DFT results

[r2SCAN] PtNiGe2 in #31, -1% biaxial strain in the (001) plane: density of states N(E) averaged over approximately E_F ± 0.2 eV = 0.341 states/eV per atom, E(ε) − E(0) = 2.248 meV per atom, half-trace of the in-plane stress tensor (compression negative) = -2.223 GPa
[r2SCAN] In3AlN2P2 in #156: density of states N(E) averaged over approximately E_F ± 0.2 eV = 0.069 states/eV per atom
[PBEsol] Cr2Ga in #139: density of states N(E) averaged over approximately E_F ± 0.2 eV = 0.875 states/eV per atom, average Fermi velocity = 2.675 10⁵ m/s, modulus of rigidity (Hill average) = 106.8 GPa, isotropic Young's modulus in the Voigt–Reuss–Hill (VRH) scheme = 274.1 GPa, c11 = 357.2 GPa, c12 = 150.5 GPa
[optB88-vdW] NbTiMoN3 in Amm2, -1.6% biaxial strain in the (001) plane: density of states N(E) averaged over approximately E_F ± 0.2 eV = 0.161 states/eV per atom, E(ε) − E(0) = 12.75 meV per atom, half-trace of the in-plane stress tensor (compression negative) = -12.38 GPa
[r2SCAN] MoGeSi in #107, +1.5% uniaxial strain along [001], other dimensions held: density of states N(E) averaged over approximately E_F ± 0.2 eV = 0.103 states/eV per atom
[PBEsol] CuAl2-type Zr2Rh, -1.5% biaxial strain in the (001) plane: density of states N(E) averaged over approximately E_F ± 0.2 eV = 1.293 states/eV per atom, E(ε) − E(0) = 6.289 meV per atom, half-trace of the in-plane stress tensor (compression negative) = -3.759 GPa
[MS2] NbWS2Se2, sheet: density of states N(E) averaged over approximately E_F ± 0.2 eV = 0.488 states/eV per atom
[rev-vdW-DF2] CoNbSe4 in P-6m2, -0.5% biaxial strain in the (0001) plane: density of states N(E) averaged over approximately E_F ± 0.2 eV = 0.746 states/eV per atom, E(ε) − E(0) = 0.544 meV per atom, half-trace of the in-plane stress tensor (compression negative) = -0.908 GPa
[PBEsol] AgCu2Al3 in #10: density of states N(E) averaged over approximately E_F ± 0.2 eV = 0.315 states/eV per atom
[PBE] δ-WN in #187, at 10 GPa: density of states N(E) averaged over approximately E_F ± 0.2 eV = 0.500 states/eV per atom, average Fermi velocity = 7.244 10⁵ m/s
[SCAN] MgAu3 in #221: density of states N(E) averaged over approximately E_F ± 0.2 eV = 0.311 states/eV per atom
[TPSS] Sn3Si7 in #160, -0.75% biaxial strain in the (0001) plane: density of states N(E) averaged over approximately E_F ± 0.2 eV = 0.058 states/eV per atom